First-principles data

Task: estimate the r²SCAN+rVV10 result for KLiMgBr₄ (P2₁/m).
Answer: hole effective mass along [010] 0.62 m_0, effective mass of holes at 4° to the a-axis 4.9 m_0 and m_h at 4° to the (001) plane normal 35 m_0

Task: estimate the r²SCAN+rVV10 result for CeSe₄Cl₆ (P1̄).
Answer: hole eff. mass (8° from [101̄]) 2.0 m_0, m_h* (16° from b) 3.5 m_0 and hole eff. mass (17° from [11̄1]) 9.4 m_0

Q: What does r²SCAN give for natrotantite (Na₂Ta₄O₁₁)?
A: The m_h (∥ ab) is 3.0 m_0 and the hole effective mass along [001] is 8.6 m_0.

Q: What does r²SCAN+rVV10 give for AgHg₂GaTe₄ (I4̄2m)?
A: The m_h (∥ ab) is 0.56 m_0 and the hole effective mass along [001] is 0.52 m_0.

Q: What does r²SCAN give for Ca3Mg2Cu2P4 (P-3m1)?
A: The m_h (∥ ab) is 0.21 m_0 and the hole effective mass along [001] is 26 m_0.

Task: estimate the r²SCAN+U result for CaFeTeO₆ (P3̄1c).
Answer: m_h (∥ ab) 3.6 m_0 and hole effective mass along [001] 8.5 m_0

Task: estimate the r²SCAN+rVV10 result for TaF₅ (Pnma).
Answer: hole effective mass along [010] 4.1 m_0, effective mass of holes in the a direction 28 m_0 and hole effective mass along [001] 44 m_0

Q: What does r²SCAN+rVV10 give for CeSI (Pbca)?
A: The hole effective mass along [001] is 32 m_0 and the effective mass of holes in the a direction is 39 m_0.

Q: What does r²SCAN give for Er₃SiO₄(SeO₃)₂F (Pnna)?
A: The effective mass of holes in the a direction is 3.0 m_0, the hole effective mass along [001] is 8.3 m_0 and the hole effective mass along [010] is 34 m_0.

Q: What does r²SCAN give for chalcopyrite BeGeAs₂?
A: The m_h (∥ ab) is 0.31 m_0 and the hole effective mass along [001] is 0.34 m_0.

Task: estimate the r²SCAN result for ScAlWO₆ (P3̄1c).
Answer: m_h (∥ ab) 7.4 m_0 and hole effective mass along [001] 1.2 m_0

Q: What does r²SCAN give for BaErF₅ (C2/c)?
A: The hole effective mass perpendicular to the bc plane is 3.5 m_0, the hole effective mass along [001] is 7.6 m_0 and the hole effective mass along [010] is 20 m_0.

Task: estimate the r²SCAN result for Sr₂InIO₆ (C2/m).
Answer: hole effective mass along [010] 0.58 m_0, hole effective mass at 3° from the c axis 0.72 m_0 and m_h at 3° to the (100) plane normal 6.2 m_0

Task: estimate the r²SCAN+rVV10 result for Cs2TcBrCl5 (I4mm).
Answer: m_h (∥ ab) 4.5 m_0 and hole effective mass along [001] 16 m_0

Q: What does r²SCAN+U give for NiReF₆ (R3̄)?
A: The m_h (∥ ab) is 30 m_0 and the hole effective mass along [001] is 17 m_0.

Q: What does r²SCAN+rVV10 give for Rb₄CdBr₆ (R3̄c)?
A: The m_h (∥ ab) is 5.7 m_0 and the hole effective mass along [001] is 16 m_0.